Pb4ZnSnHg2Te8 (space group C2/m, no. 12) by r2SCAN meta-GGA (remark: doubtful: the cell and its end members may not have kept one structure) → E_mix (ref. Pb2SnHgTe4 and Pb2ZnHgTe4, both P2/m) 4.335 meV/atom